{"formula": "triclinic C6H15ClN4O2", "sg": "P1, no. 1", "xc": "r2SCAN+rVV10", "computed smallest direct gap [eV]": 5.46}
{"formula": "Cs2Pt(CN)4Br2", "sg": "C2/c", "xc": "DFT-HSE06", "computed smallest direct gap [eV]": 3.64, "computed band-gap energy (incl. SOC) [eV]": 3.41, "computed smallest direct gap including spin–orbit coupling (SOC) [eV]": 3.55}